Computed values

tetragonal GaPdZr2 in P4/mmm by LDA => atomic volume 17.3 Å3/atom